Within r2SCAN, interstitial F in Re (P63/mmc) (most stable site, F next to 4 Re) (remark: rough, from a coarse k-mesh) is found to have a relaxation volume of 12.0 Å³.

Within rev-vdW-DF2, the SiH(CH3)3* fragmentation step giving SiH(CH3)2* + CH3* on an Pt(111) slab (remark: this method missed its lab check; it probably has a faster way to split) is found to have an activation barrier from the adsorbed reactant of 0.92 eV and an energy of the transition state relative to the gas-phase reactant of 0.40 eV.

Pb in place of Ba at the 180° domain wall on (100) in tetragonal BaTiO3 (with a and b clamped to SrTiO3, charge 0, defect at (0, 0, 0) of the non-polar parent's cell, one defect per 65 Å² of wall) was studied in PBEsol on r2SCAN+rVV10 geometries (remark: not checked against measurements; the defect partly reverses its neighbours), where its binding energy to the wall (positive if they attract) equals 0.000 eV and its size of its energy difference between the two domains equals 0.000 eV.

Within harmonic transition-state theory on optB88-vdW//rev-vdW-DF2, the surface step Rh(CH2CHCH2)3* + O* → Rh(CH2CHCH2)2* + CH2CHCH2O* on the (111) face of rhodium (remark: the same calculation in rev-vdW-DF2 missed its lab check on barriers; a lower path, on which other bonds change too, may exist; the barrier may be far too high, as the path may not begin at the reactant's lowest pose; only an estimate, as no saddle converged) is found to have a log10 of the forward rate constant in s⁻¹ (200 °C, per site at unit coverages) of 4.9, a log10 of the forward rate constant in s⁻¹ (300 °C, per site at unit coverages) of 6.3 and a log10 of the forward rate constant in s⁻¹ (400 °C, per site at unit coverages) of 7.3.

sodium-doped HfO2 in the polar Pca2_1 phase, Na on 6.25% of cation sites with compensating V_O on 4.69% of O sites (fully relaxed, one Hf30Na2O61 SQS, uniform shift-across (SA) switching path through Pbcm, O passing through the cation planes) was studied in r2SCAN (remark: not checked against measurements), where its switching barrier equals 186.5 meV per formula unit, its energy of the reversed state relative to the start, with the dopants left in place equals 19.7 meV per formula unit and its spontaneous polarization (half the charge switched along c) equals 68.0 μC/cm².

Within LAK ΔSCF on r2SCAN geometries, the nearest metal to an H on metal at interstitial H (charge -1) in amorphous phase of In-Ga-Zn-O with 1:1:2 cation stoichiometry (remark: not checked against measurements; a learned potential made the glass; without the cell's charged background, about 0.2 eV higher per unit of positive charge; some sites include a lasting rearrangement of the glass; most sites probably have a lower form) is found to have a core-level Ga 2p binding-energy shift (relative to its element's mean in the defect-free film, mean over 9 sites where that is Ga) of -0.11 eV, a core-level Ga 2p binding-energy shift (relative to its element's mean in the defect-free film, lowest of 9 sites where that is Ga) of -0.36 eV, a core-level Ga 2p binding-energy shift (relative to its element's mean in the defect-free film, highest of 9 sites where that is Ga) of 0.18 eV, a core-level Ga 2p binding-energy shift (relative to its element's mean in the defect-free film, mean over the 4 sites where it's bonded to 3 O and 1 H) of -0.16 eV, a core-level Ga 2p binding-energy shift (relative to its element's mean in the defect-free film, mean over the 4 sites where it's bonded to 4 O and 1 H) of -0.09 eV and a core-level Zn 2p binding-energy shift (relative to its element's mean in the defect-free film, mean over 22 sites where that is Zn) of -0.08 eV.

an In vacancy near the interface of pseudomorphic In0.5Ga0.5As on InP(001) (2.2 Å into the In0.5Ga0.5As from interface 1, at a site bonded to 4 As) was studied in TASK (remark: one site in one model; a metastable level in HSE06; a broken-symmetry spin state; the same calculation in HSE06 missed its lab check), where its transition level above valence band of In0.5Ga0.5As (-1/-2) equals 0.30 eV.

Within PBEsol ΔSCF on r2SCAN+rVV10 geometries, an F atom (bonded to 2 In of the surface) of reacted ClF3 (split into Cl (on As and In), F (on Ga), F (on In) and F (on Ga and In)) on clean In0.5Ga0.5As(110) (adsorbate coverage of 0.69 per nm²) (remark: its lab check passed, but had no case like this; the alloy is an ordered stand-in; other products may be lower) is found to have a core-level F 1s binding energy (from the vacuum level of the adsorbate-free surface, calibrated to one measured line) of 688.86 eV.

Within HSE06-D3(BJ)//r2SCAN+rVV10 with a ωB97M-V cluster correction, the etch step (*O)3SiF + H2O(g) → (*O)2SiF(OH) + *OH (H2O breaking the Si-O back bond) on amorphous SiO2 with an areal fluorine density of 4.1 atoms/nm² (fourfold-coordinated Si, initially 1.56 Å from F and 1.61/1.62/1.64 Å from its O neighbors, 1.62 Å bond dissociates, 1.45 nm² simulation cell) (remark: r2SCAN+rVV10 missed its lab check on barriers; one patch of a glass that a learned potential made; one site of one small amorphous model; the surface is metastable, as it has a lower form) is found to have an activation barrier (from the adsorbed state) of 1.24 eV, a transition-state energy (relative to the separated reactants) of 0.99 eV, a reverse barrier of 2.01 eV and an overall barrier (largest rise from any state to a later one) of 1.24 eV.

Within r2SCAN on HSE06 geometries, a boron substitutional on carbon complexed with an aluminum substitutional on silicon in 3C-carborundum (3C polytype, charge -1, spin 1/2, about C3v symmetry, nucleus: Si with 3 C at 1.89 to 1.91 Å and 1 B at 1.91 Å, 1.91 Å from the atom with the most spin, mean of 3 alike) is found to have a net spin on the atom (in its Voronoi cell) of 0.013 electrons.

An In atom (bonded to 5 O at 2.00 to 2.31 Å) in amorphous phase of In-Ga-Zn-O with 10:1:1 cation stoichiometry (undefected host, quenched structure no. 7) was studied in r2SCAN with semicore states (remark: such values missed their lab check, which had only other elements; a learned potential made the glass), where its quadrupole coupling C_Q of ¹¹⁵In equals -367 MHz.

Within B2GP-PLYP-D3(BJ)//ωB97X-D3(BJ), the EI channel yielding rearranged [N(Si(CH3)3)2]⁺ and neutral GeF from gas-phase GeF(N(Si(CH3)3)2), with 2 electrons outgoing (hmds: bis(trimethylsilyl)amido) (remark: not checked against measurements) is found to have a thermochemical threshold energy at 0 K of 9.74 eV.

Within r2SCAN ΔSCF on r2SCAN+rVV10 geometries, a surface O atom (bonded to 3 Hf, and to W of the adsorbate; 1.2 Å below the adsorbate-free surface's top heavy atom) beside reacted W(NtBu)2(NMe2)2 (turned into C12H31N4OW (with OH from the slab, on Hf and O)) on hydroxylated monoclinic HfO2(-111), with 2.3 terminal OH and 2.3 bridging OH per nm² (coverage 0.57 per nm²) (remark: its lab check passed, but had no case like this; other products may be lower) is found to have a core-level O 1s binding energy (from the vacuum level of the adsorbate-free surface, calibrated to one measured line) of 535.17 eV, a core-level O 1s binding-energy shift (relative to the substrate's own line) of -0.04 eV, an initial-state part of the O 1s shift (relative to the substrate's own line) of -0.01 eV and a final-state (screening) part of the O 1s shift (relative to the substrate's own line) of -0.03 eV.

the gas-phase dissociative ionization e⁻ + BMe2(CH2tBu) → BMe2 + CH2tBu⁺ (rearranged) + 2 e⁻ was studied in CCSD(T)//ωB97X-D3(BJ) (remark: not checked against measurements), where its thermochemical threshold energy at 0 K equals 10.86 eV.

an unsupported 6-cation-layer Hf0.5Zr0.5O2 (001) slab cleaved from the antipolar Pbca phase (indexed on a 10.0 × 5.2 × 5.1 Å cell, Hf and Zr in alternate planes, bare, doped with 2 N for O and 1 O vacancy per 53 Å² cell, dopants in the second cation layer) was studied in r2SCAN+rVV10 (remark: this method missed its lab check; includes a lasting rearrangement of the host; includes a move of the O vacancy to the surface; the doped film is only metastable with the dopants in the middle; includes a lasting rearrangement of the host with the dopants in the middle; includes a rearrangement of a face with the dopants in the middle), where its segregation energy from the film's middle (negative if favorable) equals -0.319 eV per N.

An O atom (bonded to 1 Ga and 3 Zn; 2.81 Å from the defect) at an O vacancy holding two H (charge 0; as two H on metals; the missing O was bonded to 4 Zn; nearest metals Zn at 2.0 Å, Zn at 2.1 Å, Zn at 2.4 Å, Zn at 2.8 Å and Zn at 2.9 Å) in amorphous Ga-Zn oxide (Ga:Zn = 1:5) was studied in LAK on r2SCAN geometries (remark: such values missed their lab check; a learned potential made the glass; includes a lasting rearrangement of the glass), where its quadrupole coupling C_Q of ¹⁷O equals 3.82 MHz.

A phosphorus substitutional on silicon complexed with a germanium substitutional on silicon in beta-trisilicon tetranitride (total magnetization (μB): 1 for q = 0, 0 for q = -1, metastable minimum for q = -1) was studied in HSE06 (remark: one charge is never the lowest (negative U)), where its mass-weighted displacement ΔQ between the charge states (0/-1) equals 3.05 amu^½ Å and its largest displacement of an atom between the charge states (0/-1) equals 0.52 Å.

The reaction Si-O + H2S → Si-SH + H-O of one molecule with one Si-O bond in amorphous Si42C10O64 cell representing H-free SiOC with 9 at.% C (one site selected for a low-lying transition state and product, d(Si–O) = 1.67 Å, ∠Si–O–Si = 133°, attacked Si with 4 O neighbors, leaving O with 2 Si) was studied in rev-vdW-DF2 on r2SCAN+rVV10 geometries (remark: not checked against measurements; the glass is a bond-switching model), where its energy of the molecule beside the bond before it reacts (relative to the free gas and the empty glass) equals -0.46 eV.

CO* → C* + O* on Si/Ti-terminated Ti5Si3(0001) was studied in RPBE//rev-vdW-DF2 (remark: not checked against measurements; the program warned about an electronic state; an adsorbed atom has sunk below the surface), where its reaction energy (each species adsorbed separately) equals -4.29 eV.

Within r2SCAN, a substitutional nitrogen atom complexed with a substitutional nitrogen atom in diamond-cubic germanium (Fd-3m, cubic) (at the measured lattice, charge 0, D3d symmetry, local vibrational mode: the 3rd highest of 3) (remark: a nearby empty level may soften the modes too much; the cell may be too small) is found to have an isotope shift of the harmonic wavenumber (¹⁵N in place of ¹⁴N at both of the defect's N) of -4.5 cm-1.

A Ga atom (neighbours O at 1.84, 1.87 and 1.87 Å; H at 1.67 Å; nearest metal Ga at 2.98 Å; 1.67 Å from the defect) at an O vacancy holding one H (charge +1; as H on metal; the missing O was bonded to 3 Ga; nearest metals Ga at 1.7 Å, Ga at 2.0 Å, Ga at 2.3 Å, Ga at 3.3 Å and In at 3.5 Å) in indium gallium oxide (amorphous, 1 In per 1 Ga) was studied in HSE06 on r2SCAN geometries (remark: such values missed their lab check; a learned potential made the glass), where its quadrupole coupling C_Q of ⁷¹Ga equals -12.2 MHz and its field-gradient asymmetry η equals 0.52.

Within rev-vdW-DF2, HI adsorbate on Ru(0001) predosed with 0.6 p-cymene per square nanometre (1.59 nm² cell, cymene: p-cymene) (remark: an adsorbed state may be short-lived) is found to have a net Bader charge on the adsorbate of 0.07 e, a work function change on adsorption of -0.26 eV and a highest harmonic wavenumber of the adsorbate of 1555 cm-1.

Within ωB97M-V with measured sublimation enthalpies and rev-vdW-DF2's formation energy of the solid, the reaction Ru(acac)3(g) + 3 Al(C2H5)3(g) → RuAl(s) + 2 Al(C2H5)2(acac)(g) + 3/4 CHCCCH(g) + 5 C2H4(g) + 2 CO(g) + 21/4 H2(g) (acac: acetylacetonate) (remark: this method missed its lab check) is found to have a reaction enthalpy at 298 K of 2.90 eV.

Within rev-vdW-DF2 with HSE06 band edges, fluorine at an interstitial site in ordered GeSe0.25S0.75 (P-1, triclinic) (ordered compound, μ_i set to the pure elements) (remark: a lower state may be missing; not checked against measurements) is found to have a formation energy with Fermi level in mid gap of -2.23 eV and a most stable charge with Fermi level in mid gap of -1 e.

A Ga atom (bonded to 4 O; 3.39 Å from the defect) at interstitial H (charge -1; as a hydroxyl; nearest metals Ga at 2.5 Å, In at 2.6 Å, In at 2.7 Å, In at 3.0 Å and In at 3.2 Å) in amorphous phase of In-Ga-Zn-O with 2:3:1 cation stoichiometry was studied in r2SCAN (remark: not checked against measurements; a learned potential made the glass; it may ionize in a larger cell; metals trap two of the electrons, and in HSE06 such forms are almost never as stable as charge +1; without the cell's charged background, about 0.2 eV higher per unit of positive charge; with the core hole its sign may differ), where its initial-state Ga 1s binding-energy shift (relative to its element's mean in the defect-free film) equals 0.05 eV and its initial-state Ga 1s binding-energy shift (relative to the same atom without the defect) equals 0.09 eV.

Within binary-encounter-Bethe (BEB) theory on G0W0 levels//ωB97X-D3(BJ), gaseous Al(SiMe3)Cl2 (name: dichloro(trimethylsilyl)aluminium) (remark: not checked against measurements) is found to have an electron-impact ionization rate coefficient (Maxwellian electrons, kT = 2 eV) of 5.1e-16 m³/s, an electron-impact ionization rate coefficient (Maxwellian electrons, kT = 3 eV) of 4.6e-15 m³/s, an electron-impact ionization rate coefficient (Maxwellian electrons, kT = 5 eV) of 3.2e-14 m³/s and an electron-impact ionization rate coefficient (Maxwellian electrons, kT = 10 eV) of 1.7e-13 m³/s.

Within r2SCAN+rVV10, an Al atom (in C2H6Al; bonded to 2 C, and to 3 Pd of the surface) of the adsorbed product of the step AlMe3 → AlMe2* + Me* on clean Pd(111) surface (adsorbate coverage of 0.95 per nm²) (remark: the product may have lower forms) is found to have a shortest bond length Al-C of 1.95 Å, a longest bond length Al-C of 2.33 Å, a shortest bond length Al-Pd (to the surface) of 2.38 Å, a longest bond length Al-Pd (to the surface) of 2.48 Å and a height above the adsorbate-free surface's top heavy atom of 1.8 Å.

Within HSE06 ΔSCF on r2SCAN geometries, an In atom (neighbours O at 2.08, 2.11, 2.12, 2.13 and 2.17 Å; nearest metal Zn at 2.96 Å; 2.32 Å from the defect) at an O vacancy (charge +2; the missing O was bonded to 2 In and 1 Ga; nearest metals In at 2.0 Å, In at 2.3 Å, Ga at 2.5 Å, In at 3.1 Å and In at 3.4 Å) in amorphous phase of In-Ga-Zn-O with 2:1:1 cation stoichiometry (remark: not checked against measurements; a learned potential made the glass; includes a lasting rearrangement of the glass; without the cell's charged background, about 0.2 eV higher per unit of positive charge) is found to have a core-level In 3d binding-energy shift (relative to its element's mean in the defect-free film) of 0.21 eV.

Within r2SCAN with a full core hole, an O atom (neighbours Ga at 1.82 Å (which has 4 O), In at 2.12 Å (6 O), In at 2.20 Å (6 O)) in indium gallium oxide (amorphous, 1 In per 5 Ga) (pristine, quenched model 7, 1 eV broadening, energies calibrated against the measured ZnO peak) (remark: such values missed their lab check; a learned potential made the glass) is found to have an onset of the O K-edge absorption (where the cross-section reaches 0.25 Mb) of 531.93 eV, a centroid of the O K-edge absorption (over 528 to 548 eV) of 538.60 eV, a peak energy of the O K-edge absorption (1st of 4 peaks) of 533.6 eV, a peak energy of the O K-edge absorption (2nd of 4 peaks) of 536.4 eV, a peak energy of the O K-edge absorption (3rd of 4 peaks) of 539.1 eV and a peak energy of the O K-edge absorption (4th of 4 peaks) of 544.5 eV.

Within harmonic transition-state theory on rev-vdW-DF2, the reaction cyclo[C(CH3)(NCH3)N(CH3)SiH]* → cyclo[C(CH3)(NCH3)N(CH3)Si]* + H* on Ni/Si-terminated NiSi(010) (axes b < a < c) (remark: this method missed its lab check on barriers; only an estimate, as no saddle converged) is found to have a log10 of the forward rate constant in s⁻¹ (200 °C) of 11.1, a log10 of the forward rate constant in s⁻¹ (300 °C) of 11.3 and a log10 of the forward rate constant in s⁻¹ (400 °C) of 11.5.

single-layer α-In2Se3-structured Ga2SSe2 with atomic planes Se/Ga/S/Ga/Se from the bottom up (in a form that is polar, but stacked as AbBaC, on the polar form's lattice) was studied in LDA (remark: not checked against measurements), where its energy relative to the polar form equals 16.39 meV per 5-atom cell.

the Σ9 (221)[1-10] STGB in fcc Cu (pulled along its normal at 0 K with the lateral lattice held, 40-site bicrystal 2.5 Å across at its narrowest with boundaries 12 Å apart) was studied in PBEsol (remark: not checked against measurements), where its change in the ideal tensile strength from the perfect crystal's (that being pulled the same way in its smallest cell) equals -32.2 %.